compound & case & theory & remark & result \\
\hline
hydroxylated α-quartz SiO2(0001) (9.7 geminal silanols/nm²) & etch step (*O)2Si(OH)2 + H2O(g) → (*O)Si(OH)3 + *OH (H2O breaking the Si-O back bond, with a neighbouring group of the surface as the proton's relay), 1.44 nm² surface cell & HSE06-D3(BJ)//r2SCAN+rVV10 with a ωB97M-V cluster correction & not checked against measurements & energy of adsorption before reaction (negative = favourable) -0.48 eV; product energy relative to the separated reactants 0.93 eV \\
mono-F-terminated Si(100)-(2×1) (one F bonded to each dimer atom) & etch step F2(g) → F (on a further Si) + F (on its neighbour Ge and a further Si), with the surface's Ge-Si parted (the first reaction of F2 near the Si-Ge back bond of (*Ge)(*Si)SiF2; once the site has reacted with 1 F2; Ge in place of one of the site's Si neighbours), 1.18 nm² surface cell & rev-vdW-DF2//r2SCAN+rVV10 & not checked against measurements & adsorption energy of the reactant in the initial state, negative when bound -0.10 eV; reaction energy relative to the separated reactants -5.51 eV \\